First-principles data

[r2SCAN-L] rhombohedral Ag1 Cu2 Sb3 Sn3 [R3, #146] (remark: doubtful: it includes the strain energy of another functional's geometry): formation energy = 0.14 eV/atom
[PBEsol] SrAgAl5Ga [P4mm]: formation energy = -0.22 eV/atom